{"compound": "a shorted capacitor of polar (Pca21) HfO2 (001) between Al(111) electrodes", "system": "8 cation planes thick, fcc Al strained to fit the film, abrupt single-domain model, polarization counted from cubic fluorite, at the interface that the polarization points away from", "method": "r2SCAN+rVV10", "remark": "not checked against measurements; the electrode is strained by up to 7.3%", "2D density of O(film)···Al(electrode) close contacts [per nm²]": 7.6, "length of the shortest contact between oxygen in the film and aluminum in the electrode [Å]": 1.79, "average O–Al contact length (O in the film, Al in the electrode) [Å]": 1.79, "2D density of Hf(film)···Al(electrode) close contacts [per nm²]": 22.9, "length of the shortest contact between hafnium in the film and aluminum in the electrode [Å]": 3.43, "average Hf–Al contact length (Hf in the film, Al in the electrode) [Å]": 3.48}
{"compound": "amorphous SiO₂ with 4.1 OH/nm²", "system": "reaction O-[C3H9Si]* + CoCp2 → O-Co(C5H5)* + [C3H9Si]C5H5 (CoCp2 = bis(cyclopentadienyl)cobalt) at a full inhibitor layer of (dimethylamino)trimethylsilane (bound by SiMe3(NMe2) + H* → SiC3H9* + C2H7N; 2.8 per nm²), 1.45 nm² cell, gas at 10 Pa", "method": "transition-state theory on HSE06-D3(BJ)//r2SCAN+rVV10", "remark": "not checked against measurements; from a constrained structure, not a true saddle; one patch of a glass that a learned potential made; the final products' energy is unknown; the slab has a lower form; with estimated vibrations", "log10 of the net rate per site in s⁻¹ at 150 °C, ignoring competing reactions": -40.8, "log10 of the net rate per site in s⁻¹ at 250 °C, ignoring competing reactions": -33.2, "log10 of the net rate per site in s⁻¹ at 350 °C, ignoring competing reactions": -28.0}
{"compound": "amorphous indium zinc oxide (In:Zn = 1:2 in atomic ratio) with interstitial hydrogen", "system": "156-atom sample no. 2", "method": "HSE06 (relaxed in HSE06) + transition-state theory with r2SCAN prefactors", "remark": "a learned potential made the glass; the activation energy is too high, to judge by measurements; corrected for the glass's own relaxation", "activation energy E_a for diffusion of the defect with charge +1 between 100 and 400 °C [eV]": 1.31, "log10 of the Arrhenius prefactor of the diffusivity in cm²/s for charge +1 between 100 and 400 °C": -1.5}
{"compound": "C1 N4 Si2", "space_group": "Aea2, no. 41", "system": "fluorine at an interstitial site (Fᵢ)", "method": "r2SCAN with HSE06 band edges", "remark": "a lower state may be missing; the guest may have taken a host atom's site; such peaks were too low in GaN", "PL peak position for radiative electron capture by the 0 charge state [eV]": 2.86}
{"compound": "SiH₃N(C(CH₃)(NCH₃))(CH₃) on Co/Si-terminated CoSi(100)", "method": "r2SCAN+rVV10//rev-vdW-DF2", "remark": "the same calculation in rev-vdW-DF2 missed its lab check on binding energies; some starts fell apart, so it may be short-lived; the slab's lower magnetic state isn't used", "harmonic Gibbs free energy of adsorption at 10 Pa and 200 °C [eV]": -1.45, "harmonic Gibbs free energy of adsorption at 10 Pa and 300 °C [eV]": -1.12, "harmonic Gibbs free energy of adsorption at 10 Pa and 400 °C [eV]": -0.79}
{"compound": "Al substituting for one Ti atom 4.2 Å beneath the Si-terminated (021) surface of C49-TiSi₂", "system": "axes a < c < b", "method": "rev-vdW-DF2", "remark": "the real surface would probably be partly covered by its own adatoms", "Al height above the topmost atoms of the clean surface [Å]": -4.09, "Al offset from the lattice site [Å]": 0.10, "Al–Si NN distance [Å]": 2.57, "Al–Ti NN distance [Å]": 3.12, "Bader charge on Al [e]": 1.75, "maximal displacement magnitude among host atoms [Å]": 0.07}
{"compound": "rhodium silicide Rh₂Si", "space_group": "Pnma, no. 62", "system": "vacancy-mediated Rh self-diffusion jump, 2.77 Å jump with fractional vector 0.32, -0.5, 0.13, from the 4c Rh site whose nearest neighbor is Si at 2.47 Å to the 4c Rh site whose nearest neighbor is Si at 2.39 Å", "method": "RPBE + a wind-force scattering model", "remark": "the same calculation in r2SCAN missed its lab check; its sign is often wrong in transition metals", "electron-wind coefficient K = Z*_wind ρ for current along the jump (negative for a push along the electron flow) [μΩ-cm]": -248}
{"compound": "gas-phase reaction BiCl2I → BiCl2 + I", "method": "ωB97M(2)//PBE0-D3(BJ)", "remark": "not checked against measurements", "bond-breaking enthalpy at 298 K [kJ mol⁻¹]": 192.1}
{"compound": "the gas-phase dissociative ionization e⁻ + phenol → OPh + H⁺ + 2 e⁻", "method": "r2SCAN-D4//ωB97X-D3(BJ)", "0 K thermochemical threshold energy [eV]": 17.10}
{"compound": "gaseous Ga(CH2tBu)Cl2", "system": "name: dichloro(neopentyl)gallium", "method": "ωB97X-D3(BJ)", "zero-point energy correction [eV]": 4.167}
{"compound": "the gas-phase dissociative ionization e⁻ + W(NtBu)2(NMe2)2 → W(NtBu)(NMe2)2 + NtBu⁺ (rearranged) + 2 e⁻", "method": "PBE0-D3(BJ)//ωB97X-D3(BJ)", "remark": "not checked against measurements", "0 K thermochemical threshold energy [eV]": 11.33}
{"compound": "amorphous multicomponent oxide with In, Ga and Zn cations in a mole ratio of 2:2:1", "system": "13 O atoms (those within 4 Å of the defect) at interstitial H (charge -1; as H on metal; nearest metals Ga at 1.8 Å, Zn at 1.9 Å, In at 2.0 Å, Ga at 3.3 Å and Zn at 3.7 Å)", "method": "r2SCAN meta-GGA", "remark": "not checked against measurements; a learned potential made the glass; usually not the lowest form at this charge; without the cell's charged background, about 0.2 eV higher per unit of positive charge", "initial-state ⟨E_B(defect) − E_B(no defect)⟩ for the O 1s level of the same atoms [eV]": -0.08}
{"compound": "the reaction cyclo[C(CH2CH3)CH2CH2CH2CH2CH2]* → cyclo[C(CH2CH3)CH2CH2CH2CH2CH]* + H* on Mo(111)", "method": "harmonic transition-state theory on optB88-vdW//rev-vdW-DF2", "remark": "the same calculation in rev-vdW-DF2 missed its lab check on barriers", "log10 of the rate constant of the forward reaction in s⁻¹ at 200 °C": 9.7, "log10 of the rate constant of the forward reaction in s⁻¹ at 300 °C": 10.2, "log10 of the rate constant of the forward reaction in s⁻¹ at 400 °C": 10.5, "common logarithm of the rate constant of the back reaction in s⁻¹ per site, at 300 °C and unit coverages": 5.8}
{"compound": "(Zn, Ti)-codoped w-AlN with Zn on 8.33% and Ti on 8.33% of cation sites", "system": "stress-free, one quasi-random Al40Zn4Ti4N48 cell", "method": "r2SCAN meta-GGA", "piezoelectrically stiffened longitudinal sound velocity along the c axis [km s⁻¹]": 10.02}
{"compound": "cubic Laves phase Al₂La", "method": "RPBE", "remark": "not checked against measurements", "electron-phonon coupling parameter": 0.705, "transport e-ph coupling strength λ_tr": 0.683, "ω_log [meV]": 14.8}
{"compound": "Ir + Au system (two neutral atoms in free space)", "system": "lowest electronic state found, relative to the separate atoms", "method": "scalar-relativistic MP2", "remark": "not checked against measurements", "interaction energy at a separation of 0.45 Å [eV]": 7968.3, "interaction energy at a separation of 1 Å [eV]": 333.4, "interaction energy at a separation of 1.1 Å [eV]": 207.3}